Simulation summary

compound, space group, case, functional, remark, result
Ga4Mn3, Immm, -, r2SCAN, -, calculated density 7.019 g/cm3; average nearest-neighbor distance ⟨dNN⟩ 2.554 Å; cell parameter a 2.853 Å; b 4.156 Å; cell parameter along the c axis 17.70 Å; average distance from the Mn site to the atoms in its nearest-neighbour shell 2.752 Å
Pb4CdS4Te, I4/m, +0.5% uniaxial strain along [100], PBEsol, -, atomic volume 26.1 A^3/atom
Ag2Cl6InLi, R3, -, WC, -, atomic volume 21.8 A^3/atom
AsIn8PS4, Amm2, -, MACE-MPA-0 (machine-learned potential), without LO-TO splitting, highest-frequency Γ mode without LO–TO splitting 269 cm-1
Ni7Ge3Si, P-6m2, -, r2SCAN, -, formation energy -0.29 eV atom⁻¹
Ni8AuPdSn2, P3m1, -, r2SCAN, doubtful: it includes the strain energy of another functional's geometry, formation energy -0.01 eV atom⁻¹
Mg4Au3Pb, R-3m, -, PET-OMAD-S (machine-learned potential), -, formation energy -0.42 eV atom⁻¹
BrF3Tl4, Pmmm, -, PBEsol0, -, computed electronic band gap 3.06 eV
FrLiHgSe2, I-4m2, -, PBEsol, -, elastic modulus C13 16.11 GPa; elastic modulus C33 35.23 GPa; elastic modulus C44 14.54 GPa; median energy of optical transitions 4.529 eV; Hill-averaged Poisson ratio 0.252; polycrystalline longitudinal elastic wave velocity vl 2.555 km/s
SiGeSb2Se6, R-3, R-3 order with 100% unlike pairs, BEEF-vdW, -, atomic volume 29.7 A^3/atom
Au4PtSr, P-6m2, on the lattice of SrPtCu4, r2SCAN, -, N(E) within ~0.2 eV of EF 0.175 states/eV per atom
kyanite (Al2O5Si), -, -3.6% biaxial strain in the (100) plane, PBEsol, doubtful: two programs disagree under PBEsol, total energy per atom referenced to zero strain 32.96 meV/atom